Simulation summary

crystal, space group, system, method, result
moissanite-6H (SiC), -, +0.8% biaxial strain in the (0001) plane, MEAM (force field), "energy relative to the unstrained cell 2.366 meV/atom; mean in-plane stress, positive in tension 4.535 GPa"
HfSi5C6, R3, +1.5% biaxial strain in the (0001) plane, PBEsol, "energy relative to the unstrained cell 7.433 meV/atom; mean in-plane stress, positive in tension 7.043 GPa"
Ca₃SiO, Imma, -1.2% uniaxial strain along [010], PET-MAD-S 1.6 (machine-learned potential), "energy relative to the unstrained cell 1.228 meV/atom; uniaxial stress, positive in tension -1.591 GPa"
Ba₃CaTe₄ (barium calcium telluride), Cmmm, -1% biaxial strain in the (001) plane, mBEEF, "energy relative to the unstrained cell 1.707 meV/atom; mean in-plane stress, positive in tension -0.611 GPa"
Na₂ZnSiS₂Se₂, Fmm2, +1.2% biaxial strain in the (010) plane, LDA, "energy relative to the unstrained cell 2.079 meV/atom; mean in-plane stress, positive in tension 1.183 GPa"
AlBAs₂, P4̄m2, -0.75% biaxial strain in the (001) plane, PET-MAD-S 1.6 (machine-learned potential), "energy relative to the unstrained cell 1.136 meV/atom; mean in-plane stress, positive in tension -1.362 GPa"
diamond (C), -, +2.25% shear strain between [001] and [110], r2SCAN+D3(BJ)-ATM, energy relative to the unstrained cell 5.260 meV/atom; shear stress 13.33 GPa
Pd-Cu compound Pd₃Cu₅, Cmmm, +0.8% uniaxial strain along [001], MEAM (force field), "energy relative to the unstrained cell 0.175 meV/atom; uniaxial stress, positive in tension 0.576 GPa"
Ga₂Te₅ (gallium telluride), I4/m, +0.75% uniaxial strain along [100], LDA, "energy relative to the unstrained cell 0.252 meV/atom; uniaxial stress, positive in tension 0.358 GPa"
hexagonal diamond Si, P63/mmc, +0.75% biaxial strain in the (0001) plane, rMS-RPBEl, "energy relative to the unstrained cell 1.649 meV/atom; mean in-plane stress, positive in tension 1.722 GPa"
CsCl-type CoSi, -, +1% uniaxial strain along [001], PET-OMat-S (machine-learned potential), "energy relative to the unstrained cell 0.096 meV/atom; uniaxial stress, positive in tension 0.190 GPa"
HfZr₂TiO₈ (hafnium zirconium titanium oxide), I4̄2m, +2% biaxial strain in the (001) plane, PBEsol, "energy relative to the unstrained cell 13.33 meV/atom; mean in-plane stress, positive in tension 9.570 GPa"
CdPbF₆ (cadmium lead fluoride), R3̄, +1.5% biaxial strain in the (0001) plane, LDA, "energy relative to the unstrained cell 0.697 meV/atom; mean in-plane stress, positive in tension 0.492 GPa"
TiPtSi (titanium platinum silicide), F4̄3m, -0.5% biaxial strain in the (001) plane, AM05, "energy relative to the unstrained cell 0.654 meV/atom; mean in-plane stress, positive in tension -1.098 GPa"
BaSr₅SSe₃Te₂, Cm, -2.4% uniaxial strain along [100], SOGGA, "energy relative to the unstrained cell 5.044 meV/atom; uniaxial stress, positive in tension -2.142 GPa"
Rh-Pd compound RhPd₅, P4/mmm, -3% biaxial strain in the (100) plane, PET-OMat-S (machine-learned potential), "energy relative to the unstrained cell 20.70 meV/atom; mean in-plane stress, positive in tension -7.306 GPa"
CuAlCOCl₄, P1̄, -0.5% uniaxial strain along [100], rVV10, "energy relative to the unstrained cell 0.035 meV/atom; uniaxial stress, positive in tension -0.075 GPa"
antimonselite (Sb₂Se₃), -, "-3% biaxial strain in the (100) plane, other dimensions held", PET-OMat-S+D3(BJ) (machine-learned potential), "energy relative to the unstrained cell 15.06 meV/atom; mean in-plane stress, positive in tension -3.357 GPa"
Si₄GeSn₃, P2, +2.4% uniaxial strain along [001], HSE06, "energy relative to the unstrained cell 4.057 meV/atom; uniaxial stress, positive in tension 2.160 GPa"
Ga₂S₂Se, Cc, -1% biaxial strain in the (001) plane, LDA, "energy relative to the unstrained cell 1.336 meV/atom; mean in-plane stress, positive in tension -0.889 GPa"
SnGeBi2Te5, R3m, +1.6% uniaxial strain along [1-100], rVV10, "energy relative to the unstrained cell 1.185 meV/atom; uniaxial stress, positive in tension 0.684 GPa"
MgSc2HfN4, P2/m, +1% uniaxial strain along [100], PET-OMAD-S (machine-learned potential), "energy relative to the unstrained cell 1.292 meV/atom; uniaxial stress, positive in tension 3.727 GPa"
GaAlN₂ (gallium aluminum nitride), P4/mmm, -1% biaxial strain in the (100) plane, r2SCAN, "energy relative to the unstrained cell 3.834 meV/atom; mean in-plane stress, positive in tension -6.762 GPa"
Sn₂Ge₇Si₃, P3m1, +3% shear strain between [1-100] and [11-20], PET-OMat-S (machine-learned potential), energy relative to the unstrained cell 2.426 meV/atom; shear stress 1.072 GPa
Na₂CaGeCl₆, R3, "-2.25% biaxial strain in the (0001) plane, other dimensions held", PBEsol, "energy relative to the unstrained cell 5.396 meV/atom; mean in-plane stress, positive in tension -1.591 GPa"
α-Li₂O, -, -0.5% uniaxial strain along [001], r2SCAN, "energy relative to the unstrained cell 0.230 meV/atom; uniaxial stress, positive in tension -0.917 GPa"
LiSr₂AgO₄ (lithium strontium silver oxide), P4/mmm, "+3% uniaxial strain along [001], other dimensions held", r2SCAN, "energy relative to the unstrained cell 6.288 meV/atom; uniaxial stress, positive in tension 4.747 GPa"
ZnWO4, P2/c, +2.4% uniaxial strain along [001], PBEsol, "energy relative to the unstrained cell 3.837 meV/atom; uniaxial stress, positive in tension 4.733 GPa"
K₃InI₄ (potassium indium iodide), I4/mmm, +3% uniaxial strain along [100], r2SCAN, "energy relative to the unstrained cell 3.389 meV/atom; uniaxial stress, positive in tension 0.765 GPa"
2H-WSe2, P63/mmc, +1.5% shear strain between [11-20] and [0001], GFN1-xTB (tight binding), energy relative to the unstrained cell 0.225 meV/atom; shear stress 0.247 GPa
Mg₂CdZnTe₄ (magnesium cadmium zinc telluride), Pmm2, +1.12% shear strain between [010] and [100], PET-OMAD-S (machine-learned potential), energy relative to the unstrained cell 0.100 meV/atom; shear stress 0.091 GPa
Ag₂B₂TeS₂Se, C2, "+3.6% biaxial strain in the (001) plane, other dimensions held", PET-OMAD-S (machine-learned potential), "energy relative to the unstrained cell 21.53 meV/atom; mean in-plane stress, positive in tension 5.007 GPa"